Calculated properties

Task: estimate the r2SCAN result for gold (No. 229).
Answer: average DOS within approximately ±0.2 eV of the Fermi level 0.273 states/eV per atom and ⟨vF⟩ 14.64 10⁵ m/s

Task: estimate the LDA result for the lanthanum manganese gold silicide La2Mn3AuSi4 (No. 115) (biaxially strained by +1% in the (001) plane) (remark: doubtful).
Answer: average DOS within approximately ±0.2 eV of the Fermi level 0.893 states/eV per atom, maximum spin magnetic moment on a single atom 2.574 μB and E_strained − E_unstrained 1.366 meV/atom